DFT results

According to HSE06, Se3 Tl2 Zr1 in P2_1/m has a unit-cell parameter a of 8.199 Å, a cell length b of 3.945 Å and a lattice constant c of 10.97 Å.
According to r2SCAN, C substituting for N (next to 2 Mg, 3 Nb and 1 Sc) in MgScNb2N4 in P2/m (1 in 16) (remark: doubtful: the cells may differ in a second way, such as a distortion that only some of them made, so their differences needn't come from the stated change) has a unit-cell parameter a of 5.369 Å, a cell length b of 3.092 Å, a lattice constant c of 5.511 Å, an average distance from the impurity site to the 6 nearest atoms of 2.177 Å and a lattice volume change on a per-atom basis of 1.304 %.
At the r2SCAN+D3(BJ) level, Ga3 In5 S4 Se4 in P1 shows a unit-cell parameter a of 3.829 Å, a cell length b of 6.654 Å and a lattice constant c of 16.82 Å.
According to PBEsol, a substitutional vanadium impurity at the Ti site in Al1 Co1 Pt1 Ti1 in I-4m2 (1 out of 8) has a unit-cell parameter a of 3.892 Å, a lattice constant c of 7.037 Å, an average distance from the impurity site to the 12 nearest atoms of 2.646 Å and a lattice volume change on a per-atom basis of -0.482 %.
According to r2SCAN, ScCoIn5 in P4/mmm has a unit-cell parameter a of 4.484 Å and a lattice constant c of 7.291 Å.
According to r2SCAN, Na_Sr in tetragonal Sr2CoMoO6 (1 out of 6) (remark: not the ground state) has a unit-cell parameter a of 5.508 Å, a lattice constant c of 7.935 Å, an average distance from the impurity site to the 12 nearest atoms of 2.801 Å and a lattice volume change on a per-atom basis of -1.494 %.
At the HSE06 level, S_O in a sheet of At1 La1 O1 (1 out of 8) shows a unit-cell parameter a of 4.245 Å, a geometric thickness (center to center of the outermost atoms) of 6.505 Å, an average distance from the impurity site to the 4 nearest atoms of 2.641 Å and a ΔA_atom/A_atom of 3.598 %.
According to r2SCAN, Sn_Al in zincblende aluminum arsenide (dopant: Sn, 12.5%) has a unit-cell parameter a of 5.738 Å, an average distance from the impurity site to the 4 nearest atoms of 2.641 Å and a lattice volume change on a per-atom basis of 3.269 %.
At the HSE06 level, Ru_Pb (site 2 of 2) in Pb3O4 (red lead) in Pbam (1 out of 12) shows a unit-cell parameter a of 7.127 Å, a cell length b of 9.986 Å, a lattice constant c of 3.460 Å and a lattice volume change on a per-atom basis of 0.680 %.
According to r2SCAN, Mo substituting for W in WAlO4 in Cmmm (1 in 4) has a unit-cell parameter a of 6.330 Å, a cell length b of 6.626 Å, a lattice constant c of 2.830 Å, an average distance from the impurity site to the 6 nearest atoms of 1.987 Å and a lattice volume change on a per-atom basis of -0.052 %.
According to r2SCAN+D3(BJ), Br substituting for S (next to 3 Mo) in W3MoS2Se6 in P3m1 (16.7% Br) has a unit-cell parameter a of 3.272 Å, a lattice constant c of 25.89 Å, an average distance from the impurity site to the 3 nearest atoms of 2.652 Å and a lattice volume change on a per-atom basis of 0.843 %.
According to PBEsol, Ni_Ge in D019 Fe3Ge in P6_3/mmc (1 out of 6) has a unit-cell parameter a of 5.048 Å, a lattice constant c of 4.104 Å, an average distance from the impurity site to the 12 nearest atoms of 2.512 Å and a lattice volume change on a per-atom basis of -1.265 %.